[r2SCAN+rVV10] C2/c Nb2O5(100) on Pnma GeS(100): interfacial work of separation = 0.327 J m-2, shortest interatomic distance across the interface = 2.09 Å, interface dipole potential step ΔV = -0.199 eV
[r2SCAN+rVV10 with HSE06 band edges] Pnma Sr2Sn(101) on P42/mnm TiO2(101), fit 2: valence band offset of Sr2Sn with respect to TiO2 = 2.57 eV, conduction band offset of Sr2Sn with respect to TiO2 = -0.279 eV
[r2SCAN+rVV10] I4/mcm Ta2Ni(211) on Cm AlGa3N4(010) [wurtzite (11-20)]: shortest interatomic distance across the interface = 1.89 Å, interface dipole potential step ΔV = 0.388 eV
[r2SCAN+rVV10] orthorhombic Sr2Nb2O7(010)/cubic SrTiO3(110): interfacial work of separation = 1.09 J m-2, shortest interatomic distance across the interface = 2.41 Å, interface dipole potential step ΔV = -0.208 eV
[r2SCAN+rVV10] C15 YRh2(111)/trigonal CaMg2N2(0001): shortest interatomic distance across the interface = 2.12 Å, interface dipole potential step ΔV = 0.228 eV
[r2SCAN meta-GGA] PdIn on Ga2AsP(110): γ_int = 0.874 J m-2
[r2SCAN+rVV10] 1T-PdTe2(0001)/hexagonal Ru(0001): interfacial work of separation = 2.44 J m-2, shortest interatomic distance across the interface = 2.56 Å, contact potential difference = -0.267 eV
[r2SCAN+rVV10] tetragonal TiSb2(110)/rock-salt LiH(100): shortest interatomic distance across the interface = 2.94 Å, interface dipole potential step ΔV = 0.422 eV
[r2SCAN+rVV10 with HSE06 band edges] R-3 TiNb3O6(11-20) on C2/c LaNbO4(110), fit 2: valence band offset of TiNb3O6 with respect to LaNbO4 = 1.24 eV, conduction band offset of TiNb3O6 with respect to LaNbO4 = -2.67 eV
[r2SCAN+rVV10 with HSE06 band edges] Fm-3m GeTe(111) on I41/amd YVO4(100): valence band offset of GeTe with respect to YVO4 = 4.17 eV, conduction band offset of GeTe with respect to YVO4 = 0.000572 eV
[r2SCAN+rVV10] cubic NdSe(100)/orthorhombic BaPbO3(100) (remark: this method failed a lab check: work of separation): interfacial work of separation = 3.84 J m-2
[r2SCAN meta-GGA] BaSr7Ti8O24 (Pm-3m): G-modulus = 120 GPa, modulus of elasticity = 298 GPa
[r2SCAN+rVV10 with HSE06 band edges] R-3m Sb2Te3(0001) on P42/mnm GeO2(100): valence band offset of Sb2Te3 with respect to GeO2 = 3.95 eV, conduction band offset of Sb2Te3 with respect to GeO2 = 0.413 eV
[r2SCAN+rVV10] defect chalcopyrite ZnAl2Se4(100)/cubic Si(100): interfacial work of separation = 1.26 J m-2, shortest interatomic distance across the interface = 2.29 Å, interface dipole potential step ΔV = 1.05 eV
[r2SCAN+rVV10 with HSE06 band edges] bcc Mo(110) on monoclinic ScTaO4(110), fit 3 (remark: this method failed a lab check: a barrier's change between two metals on one substrate): n-type Schottky barrier height = 1.55 eV, p-type Schottky barrier height = 4.24 eV
[r2SCAN+rVV10 with HSE06 band edges] ML WSe2 on a NiAl(110) electrode (remark: this method failed a lab check: a barrier's change between two contacts, against spectra): n-type Schottky barrier height = 0.712 eV, p-type Schottky barrier height = 1.04 eV
[r2SCAN+rVV10] P-3m1 SnS2(0001) on I-42d CuGaS2(101): interfacial work of separation = 0.295 J m-2, shortest interatomic distance across the interface = 2.22 Å, interface dipole potential step ΔV = 0.0674 eV
[r2SCAN+rVV10] tetragonal ZrS(001)/orthorhombic Co2Si(100): interfacial work of separation = 3.67 J m-2, shortest interatomic distance across the interface = 2.23 Å, contact potential difference = -0.826 eV
[r2SCAN+rVV10 with HSE06 band edges] rhombohedral InSe(0001) deposited on orthorhombic MgB7(011), fit 2: valence band offset of InSe with respect to MgB7 = 0.123 eV, conduction band offset of InSe with respect to MgB7 = -0.906 eV
[r2SCAN+rVV10] tetragonal CoSn2(101)/trigonal MgAl2C2(10-11), fit 2: shortest interatomic distance across the interface = 2.06 Å, interface dipole potential step ΔV = 1.32 eV
[r2SCAN+rVV10 with HSE06 band edges] orthorhombic La4O4Se3(100) deposited on cubic SrS(100): valence band offset of La4O4Se3 with respect to SrS = 0.223 eV, conduction band offset of La4O4Se3 with respect to SrS = -0.965 eV
[r2SCAN with HSE06 band edges] Mo3Ag on amorphous HfO2 (remark: a learned potential made the glass; doubtful): p-type Schottky barrier height = 4.00 eV
[r2SCAN+rVV10 with HSE06 band edges] tetragonal Pb2ZrTiO6(100) [perovskite (110)] deposited on orthorhombic ZrGeTe4(010): valence band offset of Pb2ZrTiO6 with respect to ZrGeTe4 = -2.18 eV
[r2SCAN+rVV10] Pm-3m SrTiO3(110) on F-43m ZnS(110): interfacial work of separation = 1.06 J m-2, shortest interatomic distance across the interface = 2.02 Å, interface dipole potential step ΔV = -1.25 eV